Computed values

Formula & Symmetry & System & Functional & Remark & Result \\
\hline
α-Al2O3 & - & complex formed by Zn incorporated on the Al sublattice and Zn incorporated on the Al sublattice, most stable geometry for each charge state & r2SCAN meta-GGA & the supercell may bias an open shell's anisotropy; not checked against measurements & slope of the formation energy with tensile biaxial strain in the (001) plane (charge -1, Fermi level at the valence band top) -339 meV/%; slope of the formation energy with tensile strain under uniaxial stress along [100] (charge -1, Fermi level at the valence band top, minimum over orientations) -147 meV/%; slope of the formation energy with tensile strain under uniaxial stress along [100] (charge -1, Fermi level at the valence band top, maximum over orientations) -103 meV/% \\
periclase (MgO) & - & complex formed by a vacant Mg site and Sc incorporated on the Mg sublattice, most stable geometry for each charge state & DD-r2SCAN & not checked against measurements & relaxation volume (charge 0) 5.4 Å³ \\
amorphous ternary oxide containing gallium and zinc in a mole ratio of 5 to 1 & - & Ga atom (neighbours O at 1.87, 1.88 and 1.91 Å; nearest metal Zn at 2.96 Å; 1.92 Å from the defect) with the most spin in its sphere at an O vacancy holding one H (charge 0; as H on metal; the missing O was bonded to 2 Ga and 2 Zn; nearest metals Zn at 1.8 Å, Ga at 1.9 Å, Ga at 2.0 Å, Zn at 2.2 Å and Ga at 3.3 Å) & r2SCAN meta-GGA & a learned potential made the glass; it may ionize in a larger cell; this form is never the stable one in HSE06 & net s spin on the atom (in its PAW sphere) 0.196 electrons; net p spin on the atom (in its PAW sphere) 0.121 electrons; net d spin on the atom (in its PAW sphere) 0.003 electrons \\
CH3NH2 on Al/Ru-terminated RuAl(110) & - & - & rev-vdW-DF2 & - & zero-point energy change on adsorption 0.08 eV; net Bader charge on the adsorbate 0.11 e; work function change on adsorption (one adsorbate per 1.01 nm²) -0.90 eV; highest harmonic wavenumber of the adsorbate 3418 cm-1 \\
amorphous Ga2O3 & - & 72 Ga atoms, defect-free quenched configuration #6 & r2SCAN meta-GGA & not checked against measurements; a learned potential made the glass & mean initial-state Ga 1s binding-energy shift (of the 37 bonded to 4 O, relative to the mean of all) 0.08 eV; mean initial-state Ga 1s binding-energy shift (of the 31 bonded to 5 O, relative to the mean of all) -0.06 eV; mean initial-state Ga 1s binding-energy shift (of the 4 bonded to 6 O, relative to the mean of all) -0.29 eV \\
monoclinic ZnGaInO4 & P2/m & complex formed by interstitial O and interstitial O, ordered cations, spin moment of 1 μB in the -1 charge state and 0 μB in the -2 charge state & HISS & one charge is never the lowest (negative U); the pair isn't bound at some charges & mass-weighted displacement ΔQ between the charge states (-1/-2) 3.02 amu^½ Å; largest displacement of an atom between the charge states (-1/-2) 0.24 Å \\
rutile MgF2 & - & Er incorporated on the Mg sublattice & HSE06 hybrid DFT & a lower state may be missing; this method missed its lab check on levels & zero phonon line (hole capture at charge 0) 8.84 eV; relaxation energy (hole capture at charge 0) 1.44 eV; mean phonon energy (hole capture at charge 0) 56 meV; lower bound on the Huang Rhys factor (hole capture at charge 0) 25.7; classical barrier to nonradiative capture (hole capture at charge 0) 9.51 eV; emission peak if radiative (hole capture at charge 0) 7.40 eV \\
clean Ge(111)-2×2 with adatoms & - & reaction SiH2I2(g) → SiH2I* + I* (dissociative adsorption; SiH2I goes to the Ge rest atom and I to the Ge adatom) at an adatom and the nearest rest atom (bare Ge and bare Ge), 1.66 nm² cell & transition-state theory on rev-vdW-DF2//r2SCAN+rVV10 & r2SCAN+rVV10 missed its lab check on barriers & log10 of the rate of crossing the barrier in s⁻¹ (from the gas at 1 Torr, per free site, 300 °C) 2.3; log10 of the rate of crossing the barrier in s⁻¹ (from the gas at 1 Torr, per free site, 400 °C) 2.0; log10 of the rate of crossing the barrier in s⁻¹ (from the gas at 1 Torr, per free site, 500 °C) 1.8; log10 of the rate constant of crossing the barrier in s⁻¹ (from the adsorbed state, 300 °C) 10.1; log10 of the rate constant of crossing the barrier in s⁻¹ (from the adsorbed state, 400 °C) 10.4; log10 of the rate constant of crossing the barrier in s⁻¹ (from the adsorbed state, 500 °C) 10.6 \\
a-In–Ga–Zn–O with cation ratio In:Ga:Zn = 10:1:1 & - & O atom (bonded to 3 In and 1 Zn at 1.94 to 2.38 Å), defect-free quenched configuration #5 & r2SCAN meta-GGA & such values missed their lab check; a learned potential made the glass & quadrupole coupling C_Q of ¹⁷O -1.82 MHz; field-gradient asymmetry η 0.73 \\
(Be, Zr) co-doped layered hexagonal GaN with 16.7% Be and 16.7% Zr on the cation sites, layers held flat & - & stress-free, Ga32Be8Zr8N48 SQS supercell, one configuration & HSE06 on r2SCAN+rVV10 geometries & not checked against measurements & energy relative to the wurtzite phase 286.8 meV per formula unit \\
sinoite (Si2N2O) & - & complex formed by P incorporated on the Si sublattice and F incorporated on the O sublattice, charge +1, spin 1/2, about C1 symmetry, nucleus: O with 2 Si at 1.61 to 1.63 Å, 2.98 Å from the atom with the most spin & HSE06 hybrid DFT & - & net p spin on the atom (in its PAW sphere) 0.011 electrons \\
hydroxylated α-cristobalite SiO2(101) (single silanols, 4.9 OH/nm²) & - & band of the Si-C stretch of CH2 bonded to C and Si (mixed with the symmetric Si-O stretch of O bonded to two Si; skeletal bend at Si bonded to C, two Cl and O; one mode per cell) at the reacting site after the step O-H* + Si(nPr)Cl3 → O-Si(nPr)Cl2* + HCl, cell area 1.6 nm² & r2SCAN+rVV10 & not checked against measurements; the product may have lower forms & infrared intensity (per cell, field normal to the surface) 0.0 km/mol \\
non-polar orthorhombic (Pbcn) Hf0.5Zr0.5O2 with Sr on 6.25% of the cation sites and Ta on 12.5% of the cation sites & - & stress-free, one quasi-random Hf13Zr13Ta4Sr2O64 cell & DFT (PBEsol) & not checked against measurements & energy relative to the polar Pca21 phase 41.5 meV per formula unit \\
monoclinic HfO2 & - & complex formed by Nb incorporated on the Hf sublattice and F incorporated on the O sublattice, charge 0, spin 1, on the O site with 3 Hf at a mean 2.08 Å, about C1 symmetry, nucleus: O with 3 Hf at 2.12 to 2.24 Å and 1 Nb at 2.21 Å, 2.21 Å from the atom with the most spin & HSE06 hybrid DFT & - & principal ¹⁷O hyperfine value (smallest in size) 1.00 MHz; principal ¹⁷O hyperfine value (middle in size) 4.11 MHz; principal ¹⁷O hyperfine value (largest in size) -4.25 MHz; core-polarization part of the isotropic ¹⁷O hyperfine coupling 1.31 MHz \\
amorphous In-Ga-Zn oxide (In:Ga:Zn = 4:1:1) & - & O atom (of a hydroxyl; neighbours In at 2.14 Å (which has 6 O), In at 2.21 Å (5 O); H at 0.985 Å; 0.99 Å from the defect) at interstitial H (charge -1; as a hydroxyl; nearest metals In at 2.6 Å, In at 2.7 Å, In at 2.7 Å, In at 3.0 Å and In at 3.1 Å) & r2SCAN meta-GGA & such values missed their lab check; a learned potential made the glass; it may ionize in a larger cell; metals trap two of the electrons, and in HSE06 such forms are almost never as stable as charge +1 & quadrupole coupling C_Q of ¹⁷O -4.80 MHz; field-gradient asymmetry η 0.72 \\
Zn-Ti co-doped wurtzite AlN with 8.33% Zn and 8.33% Ti on the cation sites & - & ε = -2% (biaxial), (0001) film, Al40Zn4Ti4N48 SQS supercell, collective wurtzite-to-wurtzite inversion via the layered-hexagonal geometry & r2SCAN meta-GGA & the same calculation in r2SCAN+rVV10 missed its lab check; real films switch at far lower fields & intrinsic coercive field from the path's steepest slope (forward) 40.7 MV/cm; intrinsic coercive field from the path's steepest slope (backward) 40.4 MV/cm \\